Simulation summary

GeCl3F3Si in C2/m, at 4 GPa; HSE06+BSE; binding energy of the lowest direct exciton: 1.146 eV; energy of the lowest bright exciton: 5.205 eV; refractive index at 589 nm with excitons: 1.782
LiYTi2O6 in R3; HSE06+BSE; binding energy of the lowest direct exciton: 0.664 eV; energy of the lowest bright exciton: 4.306 eV; refractive index at 589 nm with excitons: 2.392
C8H16N2O8S2 in P-1, triclinic, -1% uniaxial strain along [001]; HSE06+BSE; binding energy of the lowest direct exciton: 2.920 eV
PbSiO4 in F-43m; G0W0+BSE; binding energy of the lowest direct exciton: 1.298 eV; energy of the lowest bright exciton: 3.587 eV; refractive index at 589 nm with excitons: 1.575
anticotunnite Li2O, +1.5% uniaxial strain along [001], other dimensions held; HSE06+BSE; binding energy of the lowest direct exciton: 0.934 eV; energy of the lowest bright exciton: 6.424 eV; refractive index at 589 nm with excitons: 1.811; vs measured: unstrained Li2O (antifluorite (C1), Fm-3m): refractive index = 1.644 (at 589 nm)
AsOF in Cc, monoclinic, +3% biaxial strain in the (100) plane; HSE06+BSE; binding energy of the lowest direct exciton: 1.323 eV; energy of the lowest bright exciton: 4.320 eV; refractive index at 589 nm with excitons: 1.876
Ne in P63/mmc, hexagonal; HSE06+BSE; binding energy of the lowest direct exciton: 3.932 eV; energy of the lowest bright exciton: 10.80 eV; refractive index at 589 nm with excitons: 1.164; vs measured: Ne (solid, Fm-3m): exciton binding energy = 4.1 eV (single crystal, n=1 Frenkel exciton)
Ba2MgUO6 in Fm-3m, +2% biaxial strain in the (111) plane; HSE06+BSE (remark: doubtful); binding energy of the lowest direct exciton: 1.629 eV
β-cristobalite-like CO2; HSE06+BSE; binding energy of the lowest direct exciton: 1.466 eV; energy of the lowest bright exciton: 9.230 eV; refractive index at 589 nm with excitons: 1.764; vs measured: CO2 (solid, Pa-3): refractive index = 1.41 (at 589 nm)
NaClF6 in R-3m, rhombohedral; HSE06+BSE; binding energy of the lowest direct exciton: 2.618 eV; energy of the lowest bright exciton: 1.880 eV
NO2 in P-1, triclinic, at 3 GPa; HSE06+BSE; binding energy of the lowest direct exciton: 3.298 eV
H2CdF4 in C2/m, at 7.5 GPa; HSE06+BSE; binding energy of the lowest direct exciton: 1.150 eV; refractive index at 589 nm with excitons: 1.552